Computed values

1. Ge2 Sc2 Te5 in P3̄m1, trigonal, under biaxial strain of +2% in the (0001) plane: rev-vdW-DF2 a-axis lattice constant 4.254 angstrom, cell parameter along the c axis 16.81 angstrom, D_calc 5.502 g/cm3, mean nearest-neighbor separation 2.935 angstrom, min. Ge–1NN distance 2.982 angstrom, maximum first-shell bond length around germanium 3.018 angstrom